DFT results

α-cristobalite SiO2(101) with 4.9 single silanols per nm², reaction O-GeH3* + H2O → O-GeH2(OH)* + H2 (co-reactant's ligand exchange; following O-H* + Ge2H6 → O-GeH3* + GeH4; the grafted Ge is bonded to one O of the surface; GeH3 = germyl), 1.63 nm² cell | HSE06-D3(BJ)//r2SCAN+rVV10 | energy of the slab's lowest unoccupied state relative to the vacuum level after reaction and removal of any gas-phase product -1.26 eV
β-Si3N4(0001) with 6.0 NH2 and 6.0 NH per nm², reaction N-H* + SiMe4 → N-SiMe3* + CH4 (first ligand exchange), 1.50 nm² cell | HSE06-D3(BJ)//r2SCAN+rVV10 | energy of the slab's lowest unoccupied state relative to the vacuum level after reaction and removal of any gas-phase product -0.81 eV